Simulation summary

A Ga atom (neighbours O at 1.83, 1.84, 1.84 and 1.92 Å; nearest metal Zn at 3.16 Å; 2.75 Å from the defect) at interstitial H (charge 0; as H on metal; nearest metals Zn at 1.8 Å, Ga at 2.7 Å, Zn at 2.8 Å, Ga at 3.1 Å and Ga at 3.2 Å) in non-crystalline InGaZnO$_4$ formed by cooling at 3 kelvin per picosecond was studied in HSE06 on r2SCAN geometries (remark: a learned potential made the glass; this method's Ga and In couplings were 30 to 70% too small in two measured radicals; the isotropic part lacks core polarization; this form is never the stable one in HSE06), where its isotropic component of the ⁶⁹Ga hyperfine coupling tensor equals -20.5 MHz, its principal hyperfine parameter A$_{ii}$(⁶⁹Ga), smallest by absolute value equals -19.5 MHz, its principal value of A(⁶⁹Ga) with the second-largest magnitude equals -20.9 MHz and its largest-magnitude ⁶⁹Ga A-tensor principal component equals -21.0 MHz. A Ga atom (neighbours O at 1.92, 1.93, 1.94, 1.96 and 2.01 Å; nearest metal Ga at 2.92 Å; 5.17 Å from the defect) at an O vacancy (charge +1; the missing O was bonded to 3 Ga; nearest metals Ga at 1.9 Å, Ga at 2.4 Å, Ga at 3.0 Å, Ga at 3.2 Å and Ga at 3.7 Å) in a-Ga$_2$O$_3$ was studied in HSE06 on r2SCAN geometries (remark: not checked against measurements; a learned potential made the glass; this method's Ga and In couplings were 30 to 70% too small in two measured radicals; the isotropic part lacks core polarization; this form is never the stable one in HSE06), where its isotropic component of the ⁶⁹Ga hyperfine coupling tensor equals 78.7 MHz, its principal hyperfine parameter A$_{ii}$(⁶⁹Ga), smallest by absolute value equals 75.9 MHz, its principal value of A(⁶⁹Ga) with the second-largest magnitude equals 76.4 MHz and its largest-magnitude ⁶⁹Ga A-tensor principal component equals 83.9 MHz. Within HSE06 on r2SCAN geometries, the metal with the most spin at an O vacancy (charge +1) in amorphous multicomponent oxide with In, Ga and Zn cations in a mole ratio of 1:3:6 (remark: not checked against measurements; a learned potential made the glass; this method's Ga and In couplings were 30 to 70% too small in two measured radicals; the isotropic part lacks core polarization; such forms are almost never the stable ones; some sites may ionize in a larger cell) is found to have an isotropic ⁶⁹Ga hyperfine coupling (mean over 24 sites where that is Ga) of 1734 MHz, an isotropic ⁶⁹Ga hyperfine coupling (lowest of 24 sites where that is Ga) of 579 MHz, an isotropic ⁶⁹Ga hyperfine coupling (highest of 24 sites where that is Ga) of 3423 MHz and a scatter (1σ) of the isotropic ⁶⁹Ga hyperfine coupling (over 24 sites where that is Ga) of 815 MHz. A Ga atom (neighbours O at 1.78, 1.84, 1.84 and 1.90 Å; nearest metal Zn at 2.82 Å; 3.33 Å from the defect) at interstitial H (charge 0; as H on metal; nearest metals Zn at 1.7 Å, Zn at 1.7 Å, In at 3.0 Å, Ga at 3.3 Å and Zn at 3.7 Å) in amorphous multicomponent oxide with In, Ga and Zn cations in a mole ratio of 5:1:6 was studied in r2SCAN (remark: a learned potential made the glass; the structure isn't a minimum in HSE06; this method's Ga and In couplings were 30 to 70% too small in two measured radicals; the isotropic part lacks core polarization; this form is never the stable one in HSE06), where its isotropic component of the ⁶⁹Ga hyperfine coupling tensor equals -18.5 MHz, its principal hyperfine parameter A$_{ii}$(⁶⁹Ga), smallest by absolute value equals -17.9 MHz, its principal value of A(⁶⁹Ga) with the second-largest magnitude equals -18.4 MHz and its largest-magnitude ⁶⁹Ga A-tensor principal component equals -19.4 MHz. Within HSE06 on r2SCAN geometries, a Ga atom (neighbours O at 1.82, 1.83, 1.83 and 1.88 Å; nearest metal Ga at 3.03 Å; 2.47 Å from the defect) at interstitial H (charge 0; as H on metal; nearest metals Zn at 1.8 Å, Zn at 1.9 Å, Ga at 2.5 Å, Ga at 3.2 Å and Zn at 3.5 Å) in amorphous ternary oxide containing gallium and zinc in a mole ratio of 1 to 1 (remark: a learned potential made the glass; the structure isn't a minimum in HSE06; this method's Ga and In couplings were 30 to 70% too small in two measured radicals; the isotropic part lacks core polarization; this form is never the stable one in HSE06) is found to have an isotropic component of the ⁶⁹Ga hyperfine coupling tensor of -31.4 MHz, a principal hyperfine parameter A$_{ii}$(⁶⁹Ga), smallest by absolute value of -30.7 MHz, a principal value of A(⁶⁹Ga) with the second-largest magnitude of -31.6 MHz and a largest-magnitude ⁶⁹Ga A-tensor principal component of -31.9 MHz. Within HSE06 on r2SCAN geometries, a Ga atom (neighbours O at 1.84, 1.87 and 1.92 Å; nearest metal Ga at 2.98 Å; 1.61 Å from the defect) with the most spin in its sphere at an O vacancy (charge +1; the missing O was bonded to 2 Ga and 1 Zn; nearest metals Ga at 1.6 Å, Zn at 2.0 Å, Ga at 2.5 Å, Ga at 2.8 Å and Ga at 3.2 Å) in amorphous Ga-Zn oxide (Ga:Zn = 5:1) (remark: not checked against measurements; a learned potential made the glass; this method's Ga and In couplings were 30 to 70% too small in two measured radicals; the isotropic part lacks core polarization; this form is never the stable one in HSE06) is found to have an isotropic component of the ⁶⁹Ga hyperfine coupling tensor of 2982 MHz, a principal hyperfine parameter A$_{ii}$(⁶⁹Ga), smallest by absolute value of 2901 MHz, a principal value of A(⁶⁹Ga) with the second-largest magnitude of 2903 MHz and a largest-magnitude ⁶⁹Ga A-tensor principal component of 3143 MHz. Within r2SCAN, a Ga atom (neighbours O at 1.82, 1.82, 1.86 and 1.88 Å; nearest metal Ga at 2.99 Å; 4.59 Å from the defect) at an O vacancy (charge +1; the missing O was bonded to 1 In, 1 Ga and 1 Zn; nearest metals Ga at 1.6 Å, In at 2.0 Å, Zn at 2.4 Å, Zn at 3.2 Å and Zn at 3.3 Å) in amorphous In-Ga-Zn oxide (In:Ga:Zn = 1:1:2) (remark: not checked against measurements; a learned potential made the glass; this method's Ga and In couplings were 30 to 70% too small in two measured radicals; the isotropic part lacks core polarization; this form is never the stable one in HSE06) is found to have an isotropic component of the ⁶⁹Ga hyperfine coupling tensor of 26.1 MHz, a principal hyperfine parameter A$_{ii}$(⁶⁹Ga), smallest by absolute value of 24.7 MHz, a principal value of A(⁶⁹Ga) with the second-largest magnitude of 25.5 MHz and a largest-magnitude ⁶⁹Ga A-tensor principal component of 28.2 MHz. A Ga atom (neighbours O at 1.82, 1.83 and 1.84 Å; nearest metal Ga at 2.67 Å; 1.9 Å from the defect) with the most spin in its sphere at an O vacancy (charge +1; the missing O was bonded to 2 Ga and 1 Zn; nearest metals Ga at 1.9 Å, Ga at 1.9 Å, Zn at 2.8 Å, Ga at 3.2 Å and Ga at 3.3 Å) in amorphous multicomponent oxide with In, Ga and Zn cations in a mole ratio of 1:3:2 was studied in HSE06 on r2SCAN geometries (remark: not checked against measurements; a learned potential made the glass; this method's Ga and In couplings were 30 to 70% too small in two measured radicals; the isotropic part lacks core polarization; this form is never the stable one in HSE06), where its isotropic component of the ⁶⁹Ga hyperfine coupling tensor equals 1045 MHz, its principal hyperfine parameter A$_{ii}$(⁶⁹Ga), smallest by absolute value equals 977 MHz, its principal value of A(⁶⁹Ga) with the second-largest magnitude equals 979 MHz and its largest-magnitude ⁶⁹Ga A-tensor principal component equals 1179 MHz. A Ga atom (neighbours O at 1.85, 1.88, 1.91 and 1.97 Å; nearest metal Ga at 3.08 Å; 3.93 Å from the defect) at an O vacancy (charge +1; the missing O was bonded to 3 Ga; nearest metals Ga at 1.6 Å, Ga at 1.8 Å, Ga at 1.9 Å, Ga at 3.3 Å and Zn at 3.5 Å) in amorphous ternary oxide containing gallium and zinc in a mole ratio of 2 to 1 was studied in LAK on r2SCAN geometries (remark: not checked against measurements; a learned potential made the glass; it may ionize in a larger cell; the isotropic part lacks core polarization; this form is never the stable one in HSE06), where its isotropic component of the ⁶⁹Ga hyperfine coupling tensor equals 219 MHz, its principal hyperfine parameter A$_{ii}$(⁶⁹Ga), smallest by absolute value equals 214 MHz, its principal value of A(⁶⁹Ga) with the second-largest magnitude equals 215 MHz and its largest-magnitude ⁶⁹Ga A-tensor principal component equals 227 MHz. A Ga atom (neighbours O at 1.84, 1.90, 1.91 and 2.18 Å; nearest metal Ga at 2.69 Å; 1.83 Å from the defect) with the most spin in its sphere at an O vacancy (charge +1; the missing O was bonded to 3 Ga; nearest metals Ga at 1.2 Å, Ga at 1.8 Å, Ga at 3.3 Å, Ga at 3.6 Å and Ga at 3.6 Å) in amorphous ternary oxide containing indium and gallium in a mole ratio of 1 to 5 was studied in HSE06 on r2SCAN geometries (remark: not checked against measurements; a learned potential made the glass; this method's Ga and In couplings were 30 to 70% too small in two measured radicals; the isotropic part lacks core polarization; this form is never the stable one in HSE06), where its isotropic component of the ⁶⁹Ga hyperfine coupling tensor equals 1686 MHz, its principal hyperfine parameter A$_{ii}$(⁶⁹Ga), smallest by absolute value equals 1637 MHz, its principal value of A(⁶⁹Ga) with the second-largest magnitude equals 1641 MHz and its largest-magnitude ⁶⁹Ga A-tensor principal component equals 1779 MHz. A Ga atom (neighbours O at 1.81, 1.83, 1.83 and 1.86 Å; nearest metal Zn at 3.07 Å; 4.37 Å from the defect) at an O vacancy (charge +1; the missing O was bonded to 2 Ga and 1 Zn; nearest metals Zn at 1.8 Å, Ga at 1.8 Å, Ga at 2.3 Å, Zn at 3.5 Å and In at 3.6 Å) in amorphous multicomponent oxide with In, Ga and Zn cations in a mole ratio of 1:4:1 was studied in r2SCAN (remark: not checked against measurements; a learned potential made the glass; this method's Ga and In couplings were 30 to 70% too small in two measured radicals; the isotropic part lacks core polarization; this form is never the stable one in HSE06), where its isotropic component of the ⁶⁹Ga hyperfine coupling tensor equals 59.7 MHz, its principal hyperfine parameter A$_{ii}$(⁶⁹Ga), smallest by absolute value equals 56.7 MHz, its principal value of A(⁶⁹Ga) with the second-largest magnitude equals 57.0 MHz and its largest-magnitude ⁶⁹Ga A-tensor principal component equals 65.2 MHz. Within LAK on r2SCAN geometries, a Ga atom (neighbours O at 1.82, 1.84, 1.85 and 1.90 Å; nearest metal Zn at 3.17 Å; 4.66 Å from the defect) at an O vacancy (charge +1; the missing O was bonded to 2 Ga and 1 Zn; nearest metals Zn at 1.8 Å, Ga at 1.8 Å, Ga at 2.9 Å, Ga at 3.2 Å and Ga at 3.2 Å) in amorphous multicomponent oxide with In, Ga and Zn cations in a mole ratio of 1:2:1 (remark: not checked against measurements; a learned potential made the glass; the isotropic part lacks core polarization; this form is never the stable one in HSE06) is found to have an isotropic component of the ⁶⁹Ga hyperfine coupling tensor of 31.0 MHz, a principal hyperfine parameter A$_{ii}$(⁶⁹Ga), smallest by absolute value of 28.5 MHz, a principal value of A(⁶⁹Ga) with the second-largest magnitude of 28.8 MHz and a largest-magnitude ⁶⁹Ga A-tensor principal component of 35.7 MHz. Within LAK on r2SCAN geometries, a Ga atom (neighbours O at 1.85, 1.86 and 1.87 Å; nearest metal Zn at 2.90 Å; 1.76 Å from the defect) with the most spin in its sphere at an O vacancy holding one H (charge 0; as H on metal; the missing O was bonded to 1 Ga and 2 Zn; nearest metals Ga at 1.8 Å, Zn at 1.9 Å, Zn at 2.1 Å, Zn at 3.2 Å and Zn at 3.2 Å) in amorphous multicomponent oxide with In, Ga and Zn cations in a mole ratio of 1:1:4 (remark: not checked against measurements; a learned potential made the glass; the isotropic part lacks core polarization; this form is never the stable one in HSE06) is found to have an isotropic component of the ⁶⁹Ga hyperfine coupling tensor of 2006 MHz, a principal hyperfine parameter A$_{ii}$(⁶⁹Ga), smallest by absolute value of 1929 MHz, a principal value of A(⁶⁹Ga) with the second-largest magnitude of 1931 MHz and a largest-magnitude ⁶⁹Ga A-tensor principal component of 2159 MHz. Within r2SCAN, a Ga atom (neighbours O at 1.82, 1.86 and 1.99 Å; nearest metal Zn at 3.02 Å; 1.7 Å from the defect) with the most spin in its sphere at an O vacancy (charge +1; the missing O was bonded to 1 Ga and 2 Zn; nearest metals Ga at 1.7 Å, Zn at 2.0 Å, Zn at 2.3 Å, Ga at 3.2 Å and Ga at 3.5 Å) in amorphous ternary oxide containing gallium and zinc in a mole ratio of 1 to 2 (remark: not checked against measurements; a learned potential made the glass; this method's Ga and In couplings were 30 to 70% too small in two measured radicals; the isotropic part lacks core polarization; this form is never the stable one in HSE06) is found to have an isotropic component of the ⁶⁹Ga hyperfine coupling tensor of 1794 MHz, a principal hyperfine parameter A$_{ii}$(⁶⁹Ga), smallest by absolute value of 1733 MHz, a principal value of A(⁶⁹Ga) with the second-largest magnitude of 1736 MHz and a largest-magnitude ⁶⁹Ga A-tensor principal component of 1913 MHz. A Ga atom (neighbours O at 1.80, 1.80 and 1.86 Å; nearest metal Ga at 3.04 Å; 1.74 Å from the defect) at an O vacancy (charge +1; the missing O was bonded to 2 In and 1 Ga; nearest metals Ga at 1.7 Å, In at 2.0 Å, In at 2.1 Å, In at 3.1 Å and Ga at 3.2 Å) in amorphous multicomponent oxide with In, Ga and Zn cations in a mole ratio of 4:2:3 was studied in HSE06 on r2SCAN geometries (remark: not checked against measurements; a learned potential made the glass; this method's Ga and In couplings were 30 to 70% too small in two measured radicals; the isotropic part lacks core polarization; this form is never the stable one in HSE06), where its isotropic component of the ⁶⁹Ga hyperfine coupling tensor equals 564 MHz, its principal hyperfine parameter A$_{ii}$(⁶⁹Ga), smallest by absolute value equals 531 MHz, its principal value of A(⁶⁹Ga) with the second-largest magnitude equals 532 MHz and its largest-magnitude ⁶⁹Ga A-tensor principal component equals 629 MHz. A Ga atom (neighbours O at 1.83, 1.94, 2.04 and 2.10 Å; nearest metal Ga at 2.71 Å; 1.73 Å from the defect) with the most spin in its sphere at an O vacancy (charge +1; the missing O was bonded to 1 In and 2 Ga; nearest metals Ga at 1.7 Å, Ga at 1.7 Å, In at 2.6 Å, In at 3.6 Å and In at 3.9 Å) in amorphous In-Ga oxide (In:Ga = 1:1) was studied in r2SCAN (remark: not checked against measurements; a learned potential made the glass; this method's Ga and In couplings were 30 to 70% too small in two measured radicals; the isotropic part lacks core polarization; this form is never the stable one in HSE06), where its isotropic component of the ⁶⁹Ga hyperfine coupling tensor equals 1327 MHz, its principal hyperfine parameter A$_{ii}$(⁶⁹Ga), smallest by absolute value equals 1270 MHz, its principal value of A(⁶⁹Ga) with the second-largest magnitude equals 1272 MHz and its largest-magnitude ⁶⁹Ga A-tensor principal component equals 1438 MHz.